According to GGA-PBEsol, orthorhombic Sr3NbN3 (Cmcm, orthorhombic) has a wavenumber of the lowest-lying optical phonon at the Brillouin zone centre (negative if imaginary) of 24.23 cm-1.